* bare Rh(111) substrate, ordered monolayer of the alcohol C10H5F17O (R-OH → RO* + ½ H2, R = 1H,1H,2H,2H-perfluorodecyl), 3.22 × 10¹⁴ molecules/cm², 2 per cell: optB88-vdW on rev-vdW-DF2 geometries (remark: this kind of calculation missed its lab check; such changes were mostly too negative; noisy by about 0.05 eV) work function shift ΔΦ on coating -0.06 eV